Calculated properties

rVV10 run on CaMgSbI, sheet, two layers, turned 180°, I over Ca finished: VBM depth below vacuum = 5.22 eV
r²SCAN run on ZrTiSi in P4/nmm, (1,1) superlattice finished: enthalpy of formation = -0.46 eV/atom
r²SCAN run on PdPtB in Pmn2_1, (1,1) superlattice finished: density of states within about 0.4 eV of the Fermi energy = 0.248 states/eV per atom, arithmetic mean of the Voigt and Reuss shear moduli = 49.59 GPa, Hill-averaged Young's modulus = 137.6 GPa, ν_VRH = 0.388, longitudinal wave speed cL in a polycrystal = 4.501 km/s, vt (polycrystal) = 1.927 km/s
GGA-PBEsol run on Ti2AgAu in Pmm2, (3,3) superlattice finished: magnetic moment per atom = 0.24 Bohr magnetons per atom